DFT results

a shorted capacitor of wurtzite Al0.86B0.14N (0001) between Cu(111) electrodes, 8 cation planes thick, ordered alloy with zigzag chains of the rarer cation, fcc Cu strained to fit the film, abrupt single-domain model, at the interface that the polarization points away from by r2SCAN+rVV10 (remark: not checked against measurements; the electrode is strained by up to 6.1%) -> N(film)–Cu(electrode) contacts per unit interface area 16.1 per nm², length of the shortest contact between nitrogen in the film and copper in the electrode 1.97 Å, ⟨d⟩ of N(film)–Cu(electrode) contacts 2.08 Å, Al(film)–Cu(electrode) contacts per unit interface area 19.7 per nm², length of the shortest contact between aluminum in the film and copper in the electrode 2.56 Å, ⟨d⟩ of Al(film)–Cu(electrode) contacts 2.79 Å